At the HSE06 level, Ta₈Ni₃Pt (Ibam) (remark: doubtful: it includes the strain energy of another functional's geometry) shows a total energy with respect to the P422-ordered phase of -2.617 meV atom⁻¹.